Compound, Case, Functional, Remark, Shortest Ga-As bond distance [angstrom], Longest Ga–As bond length [angstrom], Ga–O(ads) bond length [angstrom]
"bare, unpassivated (110) GaAs", "surface Ga atom (bonded to 3 As, and to O of the adsorbate; 0.5 Å below the adsorbate-free surface's top heavy atom; one of 2 alike) beside intact adsorbed O2, coverage 0.74 per nm²", r2SCAN+rVV10, a bond of the surface opens, 2.44, 2.52, 2.15